CuCo2AlO4 in C2/m by DFT-PBE => unit-cell edge length a 11.61 Å, b-axis lattice constant 2.880 Å, lattice parameter c 4.971 Å, crystallographic density D_x 5.499 g/cc, average distance from each atom to its closest neighbor 1.892 Å, interaxial angle β in the conventional cell 98.19 degrees